compound	case	functional	remark	result
the gas-phase dissociative electron attachment e⁻ + GeCl2I → GeCl2⁻ + I	-	CCSD(T)//ωB97X-D3(BJ)	not checked against measurements	thermochemical threshold at 0 K -0.72 eV
amorphous In-Ga-Zn oxide (In:Ga:Zn = 3:1:2)	In atom (bonded to 4 O and 1 H; to 5 O without the defect; 1.88 Å from the defect) at interstitial H (charge -1; as H on metal; nearest metals Zn at 1.7 Å, In at 1.9 Å, In at 2.8 Å, Zn at 3.0 Å and Zn at 3.2 Å)	HSE06 on r2SCAN geometries	such values missed their lab check, which had only other elements; a learned potential made the glass; usually not the lowest form at this charge; includes a lasting rearrangement of the glass; the sign means little, as η is near 1	¹¹⁵In nuclear quadrupole coupling constant (C_Q) 339 MHz
OH-terminated amorphous Al2O3 (7.2 OH nm⁻²)	C atom (bonded to 3 H and C) of intact adsorbed EtOH, coverage 0.90 × 10¹⁴ cm⁻²	r2SCAN ΔSCF on r2SCAN+rVV10 geometries	one small patch, and a learned potential made the glass; the surface is metastable, as it has a lower form	carbon 1s ionisation energy referred to the adsorbate-free surface's vacuum level after calibration against a single measured line 290.67 eV
bare molybdenum(110)	reaction MoCl5 → MoCl5* (between the inhibitors) at a full inhibitor layer of butanal (bound by butanal → C4H7O* + ½ H2; 5.9 per nm²), 1.54 nm² slab cell, gas phase at 10 Pa	transition-state theory on rev-vdW-DF2//r2SCAN+rVV10	not checked against measurements; each molecule is taken to wait as the bound ion; from a constrained structure, not a true saddle; the inhibitors move aside, over an unknown barrier; the top may be a constrained point on the way into the layer; with estimated vibrations	log10 of the rate constant of the reverse reaction in s⁻¹ at 400 °C 3.7
non-crystalline HfO2 layer over a non-crystalline SiO2 underlayer	O atom (bonded to 1 Si at 1.61 Å and 1 Ti at 1.88 Å with an angle of 140°; bonded to the added Ti; 0.2 Å into the amorphous SiO2 from the interface) at Ti on Hf's site (charge -1; spin moment 1 μB; at the interface) in a stack	r2SCAN ΔSCF on HSE06 geometries	atoms' shifts narrowly missed their lab check; one small model of the interface; the mean of any spin-split line; includes a wider rearrangement of the stack; includes this model's interface dipole	oxygen 1s binding energy minus its average over the interior of the amorphous HfO2 lacking the defect 0.54 eV
fcc metallic silver	substitutional Pd	DFT-PBEsol	this method missed its lab check	ΔE^f (hydrostatic, ΔV/V0 = -1.5%) -30 meV; ΔE^f (hydrostatic, ΔV/V0 = +1.5%) 30 meV; change in defect formation energy at -2% biaxial strain in the (111) plane -22 meV; change in defect formation energy at +2% biaxial strain in the (111) plane 66 meV; ΔE^f (σ ∥ [100], ε = -1%) -2 meV; ΔE^f (σ ∥ [100], ε = +1%) 5 meV
CH3N(C)CH2C(CH)O on Ni(111)	-	r2SCAN+rVV10//rev-vdW-DF2	the same calculation in rev-vdW-DF2 missed its lab check	formation energy relative to CH4(g), NH3(g), H2O(g) and H2(g) 6.19 eV
Ti-doped tetragonal ZrO2 (P42/nmc) with 6.25% of the cation sites substituted	lattice-matched to the polar phase's (111) plane under +3% biaxial strain, own minimum-energy orientation, cation disorder from a single Zr30Ti2O64 SQS	DFT (LDA)	not checked against measurements; the tetragonal cell is distorted, and is tetragonal only on average	smallest pseudocubic lattice constant 5.052 Å; intermediate pseudocubic lattice parameter 5.076 Å; longest pseudocubic lattice parameter 5.197 Å